First-principles data

N-for-O substitution at the (010)-plane 180° ferroelectric domain wall in o-phase (Pca2_1) HfO₂, tetragonal mode preserved across the wall, polar layers in registry, charge state -1, defect at (0.25, 0.75, 0.25) in the nonpolar parent cell, 3-fold coordinated O site, one defect per 106 Å² of wall, wall motion with O remaining inside its cation tetrahedron by r2SCAN on r2SCAN+rVV10 geometries (remark: not checked against measurements; uncorrected for its images' field, which can attract the wall) -> barrier to the wall stepping through the defect in the more favorable direction 0.288 eV, activation energy of the single wall step that crosses the defect, taken in the harder direction 0.289 eV, Ea for domain-wall motion past the defect (overall, easy direction) 0.689 eV, ΔE_barrier for the DW to pass the defect, overall, harder direction 0.691 eV
N-bonded Hi⁺ at the (101̄0) 180° domain wall in w-GaN, IDB* zigzag inversion boundary, net charge +1 on the defect, defect density on the wall 1 per 99 Å², wall moving as a whole flat front by LDA on r2SCAN+rVV10 geometries (remark: not checked against measurements; uncorrected for its images' field, which can attract the wall) -> barrier to the wall stepping through the defect in the more favorable direction 2.675 eV, activation energy of the single wall step that crosses the defect, taken in the harder direction 3.380 eV, Ea for domain-wall motion past the defect (overall, easy direction) 4.103 eV, ΔE_barrier for the DW to pass the defect, overall, harder direction 4.126 eV
O_N at the 180° (101̄0) domain wall in wurtzite AlN, IDB* zigzag inversion boundary, net charge +1 on the defect, defect density on the wall 1 per 185 Å², wall moving as a whole flat front by LDA on r2SCAN+rVV10 geometries (remark: not checked against measurements; uncorrected for its images' field, which can attract the wall) -> barrier to the wall stepping through the defect in the more favorable direction 5.325 eV, activation energy of the single wall step that crosses the defect, taken in the harder direction 5.528 eV, Ea for domain-wall motion past the defect (overall, easy direction) 5.924 eV, ΔE_barrier for the DW to pass the defect, overall, harder direction 5.924 eV
Ti-for-Zr substitution at the (010)-plane 180° ferroelectric domain wall in o-phase (Pca2_1) ZrO₂, tetragonal order reversed and polar layers in registry across the DW (local Pbca structure), defect charge 0, site (0, 0, 0) of the nonpolar reference cell, 1 defect/54 Å² of DW, DW propagation by O displacement across the cation plane by PBEsol on r2SCAN+rVV10 geometries (remark: not checked against measurements) -> barrier to the wall stepping through the defect in the more favorable direction 0.559 eV, activation energy of the single wall step that crosses the defect, taken in the harder direction 0.572 eV, Ea for domain-wall motion past the defect (overall, easy direction) 0.702 eV, ΔE_barrier for the DW to pass the defect, overall, harder direction 0.702 eV, clean-wall barrier for an equal wall area 0.650 eV
two Sc atoms substituting for Al, paired, at the 180° domain wall on (101̄0) in wurtzite AlN, zigzag inversion domain boundary (IDB*), charge state q = 0, defect at fractional coordinates (0.333, 0.667, 0) and (0.333, -0.333, 0) of the non-polar parent cell, one defect per 93 Å² of wall, planar wall motion by LDA on r2SCAN+rVV10 geometries (remark: not checked against measurements) -> barrier to the wall stepping through the defect in the more favorable direction 2.787 eV, activation energy of the single wall step that crosses the defect, taken in the harder direction 2.992 eV, Ea for domain-wall motion past the defect (overall, easy direction) 3.111 eV, ΔE_barrier for the DW to pass the defect, overall, harder direction 3.146 eV, clean-wall barrier for an equal wall area 2.976 eV
F_O at the 180° (100) domain wall in tetragonal PbTiO₃, pseudomorphic to SrTiO₃, q = +1, defect coordinates (0.5, 0, 0.5) referred to the non-polar parent structure, defect coverage of one per 65 Å² of wall, planar wall displacement by HSE06 on r2SCAN+rVV10 geometries (remark: not checked against measurements; uncorrected for its images' field, which can attract the wall; may not be converged with the cell's length) -> barrier to the wall stepping through the defect in the more favorable direction 0.558 eV, activation energy of the single wall step that crosses the defect, taken in the harder direction 0.558 eV, Ea for domain-wall motion past the defect (overall, easy direction) 0.558 eV, ΔE_barrier for the DW to pass the defect, overall, harder direction 0.558 eV
polar orthorhombic Pca2₁ Hf₀.₅Zr₀.₅O₂ with La on an Hf site paired with a vacant O site at the 180° domain wall on (010), Pbca-type DW (tetragonal-mode reversal, no polar-layer shift), alternating (001) cation planes, charge state +1, complex at (0, 0, 0) and (0.25, -0.25, 0.25) of the nonpolar parent, 3-coordinate O site, 53 Å² of DW per complex, DW migration with O crossing the cation plane by LDA on r2SCAN+rVV10 geometries (remark: not checked against measurements; the defect's form is only metastable; uncorrected for its images' field, which can attract the wall) -> barrier to the wall stepping through the defect in the more favorable direction 0.746 eV, activation energy of the single wall step that crosses the defect, taken in the harder direction 0.930 eV, Ea for domain-wall motion past the defect (overall, easy direction) 0.926 eV, ΔE_barrier for the DW to pass the defect, overall, harder direction 0.992 eV
Na in place of Pb at the 180° domain wall on (100) in tetragonal PbTiO3, with a and b clamped to SrTiO3, charge -1, defect at (0, 0, 0) of the non-polar parent's cell, one defect per 65 Å² of wall, wall moving held flat by r2SCAN+rVV10 (remark: not checked against measurements; uncorrected for its images' field, which can attract the wall) -> barrier to the wall stepping through the defect in the more favorable direction 0.267 eV, activation energy of the single wall step that crosses the defect, taken in the harder direction 0.361 eV, Ea for domain-wall motion past the defect (overall, easy direction) 0.422 eV, ΔE_barrier for the DW to pass the defect, overall, harder direction 0.423 eV
Sr in place of Zn at the 180° domain wall on (21-30) in wurtzite ZnO, an IDB* with a kink every 2½ cells, whose step moves those kinks, charge 0, one defect per 89 Å² of wall by r2SCAN on r2SCAN+rVV10 geometries (remark: not checked against measurements) -> barrier to the wall stepping through the defect in the more favorable direction 0.383 eV, activation energy of the single wall step that crosses the defect, taken in the harder direction 0.395 eV, Ea for domain-wall motion past the defect (overall, easy direction) 0.679 eV, ΔE_barrier for the DW to pass the defect, overall, harder direction 0.695 eV, clean-wall barrier for an equal wall area 0.486 eV
P_N at the 180° (101̄0) domain wall in wurtzite AlN, IDB* zigzag inversion boundary, net charge 0 on the defect, defect density on the wall 1 per 93 Å², wall moving as a whole flat front by r2SCAN on r2SCAN+rVV10 geometries (remark: not checked against measurements) -> barrier to the wall stepping through the defect in the more favorable direction 3.306 eV, activation energy of the single wall step that crosses the defect, taken in the harder direction 3.334 eV, Ea for domain-wall motion past the defect (overall, easy direction) 3.446 eV, ΔE_barrier for the DW to pass the defect, overall, harder direction 3.477 eV, clean-wall barrier for an equal wall area 3.110 eV
Cr_Al at the 180° (213̄0) domain wall in wurtzite AlN, IDB* inversion domain boundary, kinks every 2½ unit cells, wall step by motion of these kinks, defect charge 0, 1 defect per 82 Å² of wall by r2SCAN on r2SCAN+rVV10 geometries (remark: not checked against measurements) -> barrier to the wall stepping through the defect in the more favorable direction 0.839 eV, activation energy of the single wall step that crosses the defect, taken in the harder direction 0.847 eV, Ea for domain-wall motion past the defect (overall, easy direction) 1.253 eV, ΔE_barrier for the DW to pass the defect, overall, harder direction 1.299 eV, clean-wall barrier for an equal wall area 1.027 eV
Mg in place of Zn at the 180° domain wall on (10-10) in wurtzite ZnO, the zigzag inversion boundary IDB*, charge 0, one defect per 101 Å² of wall, wall moving held flat by PBEsol on r2SCAN+rVV10 geometries (remark: not checked against measurements) -> barrier to the wall stepping through the defect in the more favorable direction 1.476 eV, activation energy of the single wall step that crosses the defect, taken in the harder direction 1.482 eV, Ea for domain-wall motion past the defect (overall, easy direction) 1.476 eV, ΔE_barrier for the DW to pass the defect, overall, harder direction 1.482 eV, clean-wall barrier for an equal wall area 1.460 eV